Calculated properties

compound  symmetry  case  method  remark  mean transverse strain [%]
Pb2BiTaO6  R-3  -2% uniaxial strain along [11-20]  DFT (PBE)  -  0.772
trigonal AlB₅N₆  P3m1, trigonal  uniaxial [1-100] strain of +1%  DFT (PBE)  -  -0.122
β-gallium monosulfide  P6₃/mmc, hexagonal  uniaxial [1-100] strain of -1.5%  PBE+D3(BJ)  -  0.359
hafnium indium carbide MAX phase  -  uniaxial [1-100] strain of -1.2%  DFT (PBE)  -  0.238
tellurium-I  -  uniaxial [1-100] strain of -4.5%  PBE+D3(BJ)  -  1.389
rock-salt tin antimonide  Fm-3m, cubic  uniaxial [111] strain of -2%  DFT (PBE)  doubtful  0.816
trigonal Ga₂NP  P3m1, trigonal  uniaxial [11-20] strain of -0.75%  DFT (PBE)  -  0.188
tetragonal CoFeMn  I4mm, tetragonal  uniaxial [110] strain of -1%  DFT (PBEsol)  doubtful  0.371
tetragonal ordered ZrIn₁.₅Al₁.₅  P-4m2, tetragonal  uniaxial [001] strain of +1.5%  DFT (PBE)  -  -0.570
tetragonal ZnCdMg₆O₈  P4/mmm, tetragonal  uniaxial [001] strain of -1%  DFT (PBEsol)  -  0.292
tetragonal HfO₂ (hafnium(IV) oxide)  P4₂/nmc, tetragonal  uniaxial [001] strain of +2.4%  DFT (PBEsol)  -  -0.245
rhombohedral SnHgN₂  R3m, rhombohedral  uniaxial [11-20] strain of +2.4%  DFT (PBEsol)  -  -0.976
tetragonal WZrTe₈  P422, tetragonal  uniaxial [110] strain of +0.8%  DFT (PBEsol)  -  -0.175
tetragonal Cr₂SrAs₂  I4/mmm, tetragonal  uniaxial [001] strain of +3.6%  DFT (PBE)  -  -1.221
TaWC2  P3m1  -3.6% uniaxial strain along [1-100]  DFT (PBE)  -  1.402
CdHgBr2I2  P-4m2  -0.5% uniaxial strain along [110]  PBE+D3(BJ)  -  0.232
KCo2Hg9  P6/mmm  -1% uniaxial strain along [1-100]  DFT (PBE)  -  0.432
SnSi2Ge3  P3m1  +2% uniaxial strain along [0001]  DFT (PBEsol)  -  -0.394
rhombohedral CuNiCo₃  R3m, rhombohedral  uniaxial [0001] strain of +1.6%  DFT (PBEsol)  doubtful  -0.313
TiMoN2  P-6m2  -1.2% uniaxial strain along [1-100]  DFT (PBE)  -  0.329
rhombohedral SnZn₂GeO₆  R3, rhombohedral  uniaxial [0001] strain of +1.5%  DFT (PBEsol)  -  -0.366
2H-copper aluminum dioxide  -  uniaxial [0001] strain of -1.5%  DFT (PBEsol)  doubtful  0.429
Co3Pd  P-3m1  -1.5% uniaxial strain along [0001]  DFT (PBEsol)  -  0.397
trigonal Ir₃Ru₄  P3m1, trigonal  uniaxial [11-20] strain of -0.75%  DFT (PBEsol)  -  0.182
trigonal SnMnNP  P3m1, trigonal  uniaxial [1-100] strain of -1%  DFT (PBEsol)  -  0.247
rhombohedral ordered Ge₀.₂₅Si₀.₇₅  R3m, rhombohedral  uniaxial [0001] strain of +2.4%  DFT (PBEsol)  -  -0.392
2H-germanium  -  uniaxial [11-20] strain of -1%  DFT (PBEsol)  -  0.205
rhombohedral ordered RuGe₀.₂₅Si₀.₇₅  R3, rhombohedral  uniaxial [0001] strain of -0.75%  DFT (PBE)  -  0.179
rhombohedral AlGaNAs  R3m, rhombohedral  uniaxial [0001] strain of +1%  DFT (PBE)  -  -0.248
rhombohedral Ga₅In₂P₇  R3m, rhombohedral  uniaxial [1-100] strain of +1.5%  DFT (PBEsol)  -  -0.354
MgCdS2  R-3m  -0.8% uniaxial strain along [11-20]  DFT (PBE)  -  0.211
ferroelectric lithium metaniobate  -  uniaxial [0001] strain of -1.6%  DFT (PBEsol)  -  0.444